When the surface reaction HCOOH(ads) → CHOH(ads) + O(ads) on Cp-covered Ir(111) (1.9 Cp nm⁻²) (A = 1.61 nm²) is calculated with harmonic transition-state theory on RPBE//rev-vdW-DF2 (remark: the layer has a lower arrangement that the search missed), the log10 of the backward rate constant in s⁻¹ (300 °C, per site at unit coverages) is 7.2.

We ran harmonic transition-state theory on RPBE//rev-vdW-DF2 on the reaction Sc(MeCp)2* → Sc(cyclo[C(CH2)CHCHCHCH])(MeCp)* + H* on Sc/Si-terminated ScSi(010) (axes c < a < b) (remark: the barrier may be too low, as DFT didn't follow the whole path) and found that its log10 of the backward rate constant in s⁻¹ (300 °C, per site at unit coverages) is 4.5.

When dissociation of adsorbed AlH(CH3)2Cl into AlH(CH3)2* and Cl* on Al-terminated NiAl(100) is calculated with harmonic transition-state theory on r2SCAN+rVV10//rev-vdW-DF2 (remark: the same calculation in rev-vdW-DF2 missed its lab check on barriers), the log10 of the backward rate constant in s⁻¹ (300 °C, per site at unit coverages) is 8.4.

We ran harmonic transition-state theory on RPBE//rev-vdW-DF2 on CH3CH2I(ads) → CH3CHI(ads) + H(ads) on Me-amd-precovered (3.1 nm⁻²) Ru(0001) (1.59 nm² cell, Me-amd: N,N'-dimethylacetamidinate) (remark: the barrier may be too high, as the path starts above the reactants' lowest state; further bonds break past the saddle) and found that its log10 of the backward rate constant in s⁻¹ (300 °C, per site at unit coverages) is 9.7 and its log10 of the reaction probability per collision from the gas (300 °C, if the layer doesn't block it) is -34.4.

When the reaction Rh(CH2CHCHCH2)(Cp)* → Rh(Cp)* + CH2CHCHCH2* on Rh(211) is calculated with harmonic transition-state theory on r2SCAN+rVV10//rev-vdW-DF2 (remark: the same calculation in rev-vdW-DF2 missed its lab check on barriers; an adsorbate's ring lies on the surface, and has nearly left its metal; DFT didn't follow the whole path; the slab's lower magnetic state isn't used), the log10 of the backward rate constant in s⁻¹ (300 °C, per site at unit coverages) is 0.0.

When the surface reaction CH3CH2OH_ads → CH2CH2OH_ads + H_ads on Mo(110) with 5.3 × 10¹⁴ cm⁻² of preadsorbed I (A = 1.12 nm²) is calculated with harmonic transition-state theory on r2SCAN+rVV10//rev-vdW-DF2 (remark: the same calculation in rev-vdW-DF2 missed its lab check on clean surfaces' barriers; the barrier may be too high, as the path starts above the reactants' lowest state), the log10 of the backward rate constant in s⁻¹ (300 °C, per site at unit coverages) is 3.2 and the log10 of the reaction probability per collision from the gas (300 °C, if the layer doesn't block it) is -6.6.

When H abstraction from adsorbed SiH3OC(CH3)(CHC(CH3)(O)) to give adsorbed SiH2OC(CH3)(CHC(CH3)(O)) and adsorbed H on the Ni/Si-terminated NiSi(010) surface (axes b < a < c) is calculated with harmonic transition-state theory on optB88-vdW//rev-vdW-DF2 (remark: the same calculation in rev-vdW-DF2 missed its lab check on barriers; the barrier may be too low, as DFT didn't follow the whole path), the log10 of the backward rate constant in s⁻¹ (300 °C, per site at unit coverages) is 6.3 and the log10 of the reaction probability per collision from the gas (300 °C) is 0.0.

When the reaction Cu(hfac)(cod)* → Cu(cyclo[CCH2CH2CHCHCH2CH2CH])(hfac)* + H* on Al-terminated θ-CuAl2(001) (cod: 1,5-cyclooctadiene, hfac: hexafluoroacetylacetonate) is calculated with harmonic transition-state theory on optB88-vdW//rev-vdW-DF2 (remark: the same calculation in rev-vdW-DF2 missed its lab check on barriers; the surface itself rearranges; a lower path, on which other bonds change too, may exist; it probably has a faster way to split), the log10 of the backward rate constant in s⁻¹ (300 °C, per site at unit coverages) is -3.0.

When the reaction Rh(Cp)* → Rh(cyclo[CCHCHCHCH])* + H* on Al/Rh-terminated RhAl(110) precovered with 2.0 Al(CH3) per nm² (1.01 nm² cell) is calculated with harmonic transition-state theory on rev-vdW-DF2 (remark: this method missed its lab check on clean surfaces' barriers; an adsorbed state may be short-lived), the log10 of the backward rate constant in s⁻¹ (300 °C, per site at unit coverages) is 7.8.

We ran harmonic transition-state theory on optB88-vdW//rev-vdW-DF2 on the reaction SiH2I2* → SiHI2* + H* on Si-terminated Mo3Si(110) precovered with 8.9 Cl per nm² (1.35 nm² cell) (remark: the same calculation in rev-vdW-DF2 missed its lab check on clean surfaces' barriers; the surface itself rearranges; the barrier may be too high, as the path starts above the reactants' lowest state; the layer rearranges into a higher form than its reference, and a lower one may exist) and found that its log10 of the backward rate constant in s⁻¹ (300 °C, per site at unit coverages) is -3.4.

When transfer of the Cp ring from adsorbed Al(N(CH3)2)2(Cp) to the Al-terminated Ni2Al3(10-11) surface, leaving Al(N(CH3)2)2* is calculated with harmonic transition-state theory on optB88-vdW//rev-vdW-DF2 (remark: the same calculation in rev-vdW-DF2 missed its lab check on barriers), the log10 of the backward rate constant in s⁻¹ (300 °C, per site at unit coverages) is 4.1 and the log10 of the reaction probability per collision from the gas (300 °C) is 0.0.

We ran harmonic transition-state theory on optB88-vdW//rev-vdW-DF2 on dissociation of adsorbed SiH4 into adsorbed SiH3 and adsorbed H on Ni-terminated δ-Ni2Si(100), axes ordered b < a < c, at a PF3 precoverage of 2.9 nm⁻² (A = 1.05 nm²) (remark: the same calculation in rev-vdW-DF2 missed its lab check on clean surfaces' barriers; the layer rearranges into a higher form than its reference, and a lower one may exist) and found that its log10 of the backward rate constant in s⁻¹ (300 °C, per site at unit coverages) is 11.6.

We ran harmonic transition-state theory on rev-vdW-DF2 on Si3H8* → SiH3SiH2SiH2* + H* on Br-precovered, Si-terminated tetragonal MoSi2(112) (6.5 Br/nm²) (A = 1.24 nm²) (remark: this method missed its lab check on clean surfaces' barriers; the surface itself rearranges; the layer rearranges into a higher form than its reference, and a lower one may exist; the layer has a lower arrangement that the search missed) and found that its log10 of the backward rate constant in s⁻¹ (300 °C, per site at unit coverages) is 2.7.

We ran harmonic transition-state theory on optB88-vdW//rev-vdW-DF2 on *SiH3N(CH3)2 → *SiH2N(CH3)2 + *H on the Co/Si-terminated CoSi2(110) facet (remark: the same calculation in rev-vdW-DF2 missed its lab check on barriers; it probably has a faster way to split; DFT didn't follow the whole path) and found that its log10 of the backward rate constant in s⁻¹ (300 °C, per site at unit coverages) is 6.1 and its log10 of the reaction probability per collision from the gas (300 °C) is 0.0.

We ran harmonic transition-state theory on optB88-vdW//rev-vdW-DF2 on CoH(PF3)3* → Co(PF3)3* + H* on Co(0001) (remark: the same calculation in rev-vdW-DF2 missed its lab check on barriers; a bond is so stretched that an adsorbate may be little more than its pieces; a ligand is bound by another atom than usual) and found that its log10 of the backward rate constant in s⁻¹ (300 °C, per site at unit coverages) is 8.3.

We ran harmonic transition-state theory on rev-vdW-DF2 on loss of a C atom from CCC* to the Al/Co-terminated CoAl(110) surface, leaving C2* + C* (remark: this method missed its lab check on barriers; the program warned about an electronic state) and found that its log10 of the backward rate constant in s⁻¹ (300 °C, per site at unit coverages) is 1.9.